DFT results

| compound | space group | system | functional | remark | result |
|---|---|---|---|---|---|
| MnCoPd3Pt3 | P-4m2 | Cu substituting for Pd (next to 4 Co, 4 Pd and 4 Pt), 16.7% Cu | revPBE | - | D(E) averaged from about 0.4 eV below to about 0.4 eV above EF 1.022 states/eV per atom; spin polarization near the Fermi level -28.90 %; M_tot per cell 14.66 μB; largest on-site spin moment 3.830 μB |
| FeB-type titanium monosilicide | Pnma | Nb_{Ti} defect, with 6.25% niobium | DFT-PBE | doubtful: the average over energy may be far from the value at the Fermi level itself, and can even change the other way | D(E) averaged from about 0.4 eV below to about 0.4 eV above EF 0.422 states/eV per atom |
| LaTi3Si4 | Pm | - | DFT (LDA) | - | D(E) averaged from about 0.4 eV below to about 0.4 eV above EF 0.605 states/eV per atom |
| HfZrGa | Ima2 | - | DFT (LDA) | - | D(E) averaged from about 0.4 eV below to about 0.4 eV above EF 0.986 states/eV per atom |
| BSnTi₂ | P6₃/mmc | V_{B}⁰ defect, 32-site supercell | DFT-PBE | - | D(E) averaged from about 0.4 eV below to about 0.4 eV above EF 0.489 states/eV per atom |
| niobium tungsten selenide NbWSe₄ | P6̄m2 | - | optB88-vdW | - | D(E) averaged from about 0.4 eV below to about 0.4 eV above EF 0.416 states/eV per atom |
| ordered Sn₀.₁₂₅Ge₀.₆₂₅Si₀.₂₅ | P3m1 | - | DFT (LDA) | - | D(E) averaged from about 0.4 eV below to about 0.4 eV above EF 0.066 states/eV per atom |
| Pt₃Se₅Te | P3m1 | V_{Pt}⁰ defect (site 2 of 3), 36-site supercell | DFT (LDA) | - | D(E) averaged from about 0.4 eV below to about 0.4 eV above EF 0.366 states/eV per atom |
| Al₁₃Os₄ intermetallic | C2/m | Cd_{Al} defect (site 1 of 7), with 7.69% cadmium | WC | - | D(E) averaged from about 0.4 eV below to about 0.4 eV above EF 0.273 states/eV per atom |
| D022 Ni₃V | I4/mmm | Hᵢ⁰ defect, 36-site supercell | DFT-r2SCAN | - | D(E) averaged from about 0.4 eV below to about 0.4 eV above EF 0.720 states/eV per atom |
| ordered Cu₃P₀.₅As₀.₅ | P4/mmm | As_{Cu}⁰ defect (next to 4 As and 8 Cu), 32-site supercell | DFT-PBEsol | - | D(E) averaged from about 0.4 eV below to about 0.4 eV above EF 0.287 states/eV per atom |
| ordered Sn₀.₁Ge₀.₆Si₀.₃ | R3m | Ga_{Ge} defect (site 3 of 6), 1-in-18 replacement | GFN1-xTB (tight binding) | - | D(E) averaged from about 0.4 eV below to about 0.4 eV above EF 0.146 states/eV per atom |
| Fe₆PbBi intermetallic | P6̄m2 | - | DFT-PBEsol | - | D(E) averaged from about 0.4 eV below to about 0.4 eV above EF 0.649 states/eV per atom; spin polarization near the Fermi level -9.46 %; largest on-site spin moment 2.445 μB |
| CN₂Ti₃ | P3̄m1 | S_{N} defect, 1-in-8 replacement | DFT-PBEsol | - | D(E) averaged from about 0.4 eV below to about 0.4 eV above EF 0.376 states/eV per atom |
| NiZnSn2 | P-3m1 | Ag substituting for Zn, under -2% of biaxial strain in the (0001) plane, 25% Ag | DFT-PBEsol | - | D(E) averaged from about 0.4 eV below to about 0.4 eV above EF 0.404 states/eV per atom |
| Heusler AlNbRu₂ | - | V_{Al}⁰ defect, 32-site supercell | SCAN | - | D(E) averaged from about 0.4 eV below to about 0.4 eV above EF 0.343 states/eV per atom |
| lanthanum indium tin germanide La₄InSnGe₄ | P4/m | Sn_{Ge}⁰ defect, 30-site supercell | optB88-vdW | - | D(E) averaged from about 0.4 eV below to about 0.4 eV above EF 0.440 states/eV per atom |
| pyrite iridium ditelluride | - | - | vdW-DF-cx | - | D(E) averaged from about 0.4 eV below to about 0.4 eV above EF 0.667 states/eV per atom |
| ruthenium iridium bromide RuIrBr₆ | P3̄1m | - | r2SCAN+D3(BJ) | - | D(E) averaged from about 0.4 eV below to about 0.4 eV above EF 0.329 states/eV per atom |
| Pb2TiNbO6 | P4/mmm | N substituting for O (next to 1 Nb and 1 Ti), 1 in 18 | DFT-PBEsol | doubtful: the average over energy may be far from the value at the Fermi level itself, and can even change the other way | D(E) averaged from about 0.4 eV below to about 0.4 eV above EF 0.194 states/eV per atom |
| YZrCl2 | - | neutral Cl vacancy (next to 3 Y) in a sheet, 36-atom cell | DFT-PBE | doubtful | D(E) averaged from about 0.4 eV below to about 0.4 eV above EF 0.629 states/eV per atom |
| GeNiPtSi | Pm | Ni_{Ge}⁰ defect (8-fold site), 32-site supercell | DFT-PBE | - | D(E) averaged from about 0.4 eV below to about 0.4 eV above EF 0.380 states/eV per atom |
| Co₃GeSi₂Ti₃ | P6̄ | - | DFT-r2SCAN | - | D(E) averaged from about 0.4 eV below to about 0.4 eV above EF 0.654 states/eV per atom |
| D03 triiron aluminide | - | Sn_{Al} defect, 1-in-8 replacement | DFT (LDA) | - | D(E) averaged from about 0.4 eV below to about 0.4 eV above EF 1.071 states/eV per atom; spin polarization near the Fermi level -9.51 %; M_tot per cell 43.53 μB; largest on-site spin moment 2.326 μB |
| ordered Hf₀.₇₅Zr₀.₂₅N | Pm3̄m | - | SCAN | - | D(E) averaged from about 0.4 eV below to about 0.4 eV above EF 0.280 states/eV per atom |
| elemental silver | - | - | WC | - | D(E) averaged from about 0.4 eV below to about 0.4 eV above EF 0.310 states/eV per atom |
| platinum | - | Pd_{Pt} defect, 1-in-27 replacement | AM05 | - | D(E) averaged from about 0.4 eV below to about 0.4 eV above EF 1.558 states/eV per atom |
| Si3CGe2 | I-4m2 | neutral Ge vacancy, 30-atom cell | DFT (LDA) | doubtful | D(E) averaged from about 0.4 eV below to about 0.4 eV above EF 0.075 states/eV per atom |
| ordered W₀.₈₇₅Mo₀.₁₂₅ | P4̄m2 | Zr_{W} defect (site 2 of 3), with 3.57% zirconium | DFT-PBEsol | - | D(E) averaged from about 0.4 eV below to about 0.4 eV above EF 0.465 states/eV per atom |
| titanium vanadium oxide TiV₃O₈ | Cmmm | N_{O} defect (site 3 of 3), 1-in-16 replacement | DFT-PBEsol | - | D(E) averaged from about 0.4 eV below to about 0.4 eV above EF 0.407 states/eV per atom; spin polarization near the Fermi level 67.28 %; M_tot per cell 4.999 μB; largest on-site spin moment 0.866 μB |
| TaNb2P3 | P-6m2 | Mn substituting for Nb, 1 in 8 | DFT-r2SCAN | - | D(E) averaged from about 0.4 eV below to about 0.4 eV above EF 0.281 states/eV per atom; spin polarization near the Fermi level 21.70 %; M_tot per cell 1.829 μB; largest on-site spin moment 2.990 μB |
| vanadium titanium silicide VTiSi₂ | Cmmm | Hf_{V} defect, 1-in-8 replacement | optB88-vdW | - | D(E) averaged from about 0.4 eV below to about 0.4 eV above EF 0.707 states/eV per atom |